Zn on Ge's site in Ge4Se3S in P-1 (an ordered alloy, on the 2i site with 1 S + 2 Se neighbours at a mean 2.53 Å) was studied in r²SCAN+rVV10, where its dNN(Zn–S) at q = 0 equals 2.26 Å, its distance of the Zn atom from the lattice site, charge 0 equals 0.82 Å, its dNN(Zn–S) at q = -2 equals 2.52 Å and its distance of the Zn atom from the lattice site, charge -2 equals 0.41 Å. the aqueous conversion of [Pb(C2H3O2)(OH)(H2O)] (roughly seesaw, singlet, ligand bound by 2 carboxyl O) to [Pb(C2H3O2)(OH)(H2O)2] (square pyramidal, singlet, ligand bound by 2 carboxyl O) (balanced by liquid water; ligand, in any protonation state: acetate) was studied in ωB97M-V/SMD//B3LYP-D4 with no outer waters (remark: not checked against measurements), where its standard Gibbs energy difference (products − reactants) at 25 °C equals 8.6 kJ mol⁻¹. The band of the symmetric C-H stretch of CH3 bonded to Sn (3 modes per cell) at the reacting site before the step O-SnMe3* + H2O → O-SnMe2(OH)* + CH4 (earlier: SnMe4 binds at O-H and loses Me as CH4) on amorphous InGaZnO4 with 6.9 OH per nm² (1.2 nm² cell) was studied in r²SCAN+rVV10 (remark: such values missed their lab check in r2SCAN+rVV10; one small patch, and a learned potential made the glass), where its ω_harm (intensity-weighted mean) equals 3024 cm-1, its fundamental frequency in the Morse oscillator model equals 2897 cm-1 and its harmonic freq. (deuterated, H → D) equals 2165 cm-1. Within DD-PBE0 on HSE06 geometries, indium substituting for zirconium in baddeleyite (zirconia) (charge +1, spin 1, about C1 symmetry, nucleus: O with 1 In at 2.08 Å and 2 Zr at 2.08 to 2.12 Å, 2.78 Å from the atom with the most spin) (remark: a lower, rearranged state exists) is found to have a ¹⁷O isotropic hyperfine coupling constant of -5.76 MHz, a ¹⁷O anisotropic hfi parameter (A∥ − a)/2 of 3.18 MHz, a ¹⁷O CQ of -2.74 MHz and a net unpaired spin inside the atomic Voronoi polyhedron of 0.070 electrons. An In atom (neighbours O at 2.05, 2.13, 2.14, 2.17 and 2.26 Å; nearest metal Zn at 3.18 Å; 2.47 Å from the defect) at interstitial H (charge +1; as a hydroxyl; nearest metals In at 2.5 Å, In at 2.5 Å, In at 2.6 Å, In at 2.7 Å and In at 3.5 Å) in a-InZnO (In:Zn = 1:2) was studied in r²SCAN ΔSCF (remark: not checked against measurements; a learned potential made the glass; includes a lasting rearrangement of the glass; without the cell's charged background, about 0.2 eV higher per unit of positive charge), where its In 3d chemical shift in binding energy, referenced to the average of all In sites in the defect-free film equals 0.19 eV. (Zn, Hf) co-doped layered hexagonal GaN with 8.33% Zn and 8.33% Hf on the cation sites, layers held flat (wz (0001) in-plane lattice, ε∥ = 0%, 1 SQS, Ga40Zn4Hf4N48) was studied in PBEsol (remark: not checked against measurements), where its lattice parameter a equals 3.224 Å and its cell length c equals 5.022 Å. Within PBEsol, rhodium at the (10-12)[1-210] symmetric tilt grain boundary in hcp ruthenium (solute concentration at the boundary of 1 atom/0.69 nm²) (remark: only its sign in r2SCAN was checked against measurements) is found to have a Rice-Wang strengthening energy per solute atom (positive = strengthening, negative = embrittling), solute left at its as-cleaved site of -0.08 eV. the dissociation of adsorbed SiCl3 into adsorbed SiCl2 and Cl on the Si/Ti-terminated Ti5Si3(0001) surface was studied in rev-vdW-DF2 (remark: not checked against measurements; the program warned about an electronic state), where its reaction energy with each species adsorbed separately equals -1.49 eV. the aqueous oxidation of the Si-Si bond of SiF3-SiH2PH2 (a cluster model of phosphorus-doped silicon) by peracetic acid (multistep oxidation in 1 M etchant with 3 extra explicit solvent waters) was studied in ωB97M-V/SMD//B3LYP-D4 (remark: this method missed its lab check), where its Gibbs energy change ΔG for forming the prereaction complex from the separated reactants at 25 °C equals 25.8 kJ mol⁻¹, its activation free energy ΔG‡ from the isolated reactants to TS1 at 25 °C (H transfer with formation of the Si-O bond) equals 31.3 kJ mol⁻¹, its Gibbs free energy of the intermediate (adduct) relative to the separated reactants at 25 °C equals 25.6 kJ mol⁻¹, its ΔG_rel(TS2) vs. separated reactants, 2 Si-O bonds made, Si-Si and O-O broken, 25 °C equals 52.9 kJ mol⁻¹ and its relative free energy of the product complex (PC) at 25 °C, with the sum of the isolated reactants set to zero equals -517.1 kJ mol⁻¹. Within r²SCAN+rVV10 with HSE06 band edges, Sr on Pb's site in galena (PbS) in Fm-3m (in the growth that favours it most, with chemical potentials relative to the elements of -3.68 eV for Sr and 0 eV for Pb) (remark: not checked against measurements) is found to have an E_f(q = 0, EF = E_VBM) of 0.11 eV and a formation energy for EF in the middle of the band gap of 0.11 eV. the gas-phase ligand exchange Sb(N(CH3)2)3 + Zn(C2H5)2 → Sb(N(CH3)2)2(C2H5) + Zn(N(CH3)2)(C2H5) was studied in ωB97X-D3(BJ), where its distance between the Sb and N atoms of the reacting bond in the first reactant equals 2.01 Å, its MBO of the reacting Sb–N bond in reactant 1 equals 0.89, its Hirshfeld charge of Sb in the first reactant equals 0.45 e, its second reactant's reacting Zn–C bond length equals 1.96 Å, its Mayer bond order of the second reactant's reacting zinc–carbon bond equals 0.97 and its Hirshfeld (stockholder) charge of zinc in the second reactant equals 0.48 e. The complex formed by tin substituting for silicon and the oxygen vacancy in α-quartz silica in P3221 (lowest-energy configuration for each charge state) was studied in r²SCAN (remark: not checked against measurements), where its acceptor level (0/-) above Ev equals 5.45 eV, its pressure coefficient of the (0/-1) charge transition level with respect to the valence band edge equals 51 meV/GPa and its pressure coefficient of the (0/-1) transition level relative to the conduction band, as depth below the CBM equals 42 meV/GPa. Within r²SCAN+rVV10, Mg:Hf0.5Zr0.5O2 in the antipolar Pbca phase, 6.25 cation% Mg, with compensating V_O on 3.12% of O sites (-2% biaxial strain relative to the polar phase's (111) plane, lowest-energy orientation for this phase, one Hf15Zr15Mg2O62 SQS cell) (remark: not checked against measurements) is found to have a minimum pseudocubic lattice parameter of 4.973 Å, a bpc (apc ≤ bpc ≤ cpc) of 5.053 Å and a length of the longest pseudocubic cell edge of 5.180 Å. The complex formed by germanium substituting for aluminum and magnesium substituting for aluminum in α-alumina in R-3c (charge +1, spin 1/2, about C1 symmetry, nucleus: O with 4 Al at 1.86 to 1.97 Å, 2.45 Å from the atom with the most spin) was studied in r²SCAN on HSE06 geometries (remark: HSE06, which gave the structure, may spread the hole too far; in a test radical the isotropic part was over 25% off the all-electron value), where its ¹⁷O isotropic hyperfine coupling constant equals -12.4 MHz and its ¹⁷O anisotropic hfi parameter (A∥ − a)/2 equals -14.9 MHz. Within r²SCAN molecular dynamics, the recoil ejection of O from the surface of (110) surface of aluminum, initially bare, with 6.7 oxygen atoms added per square nanometer (single trajectory, topmost O bonded to 2 Al atoms of the slab and given 10.56 eV of kinetic energy along the outward normal, 0.90 nm² supercell, T = 0 K) is found to have an outward z-displacement of O at time 4.95 fs of 0.54 Å, an outward z-displacement of O at time 10.99 fs of 1.06 Å, an outward z-displacement of O at time 19.34 fs of 1.58 Å, an outward z-displacement of O at time 28.22 fs of 2.02 Å, an outward z-displacement of O at time 40.5 fs of 2.55 Å and an outward z-displacement of O at time 54.28 fs of 3.08 Å. Within DD-r²SCAN, selenium substituting for nitrogen in aluminum nitride (AlN) (total magnetization (μB): 0 for q = +1, 1 for q = 0) (remark: such values missed their lab check) is found to have an E(q = +1, Req of q = 0) − E(q = +1, Req of q = +1) of 1.46 eV, a Huang–Rhys factor in charge state +1, starting from the geometry of charge state 0 of 27, a ħω_eff, charge state q = +1, along the +1/0 configuration coordinate of 50 meV, a ħω_eff, charge state q = 0, along the +1/0 configuration coordinate of 53 meV and an emission bandwidth at 0 K for hole capture by a center of charge 0 of 0.69 eV.